Calculated properties

1. A15 Ta3Au [Pm-3n], +1% biaxial strain in the (001) plane, other dimensions held: PBEsol density of states within about 0.2 eV of the Fermi energy 1.484 states/eV per atom, elastic strain energy 5.544 meV per atom, ⟨σ_∥⟩ (tension positive) 5.039 GPa
2. quaternary Heusler MnCoNiSn: PBEsol cell volume per atom 13.1 Å3/atom
3. tetragonal Li2SrTiO4 [#121]: HSE06 E_f -2.83 eV atom⁻¹
4. tetragonal Mn4Pd3Pt [#123]: PBEsol (remark: not the ground state; doubtful) near-E_F spin polarization -38.96 %